Calculated properties

1. CaLa2Ag3Au3 (space group P-62m): PBEsol bulk modulus B 67 GPa